LuNaSSe [I41md] by GGA-PBEsol → hole eff. mass (directional harmonic avg.) 0.508 m_e
calcite-type aluminum orthoborate [R-3c] by GGA-PBEsol → formation energy -2.80 eV per atom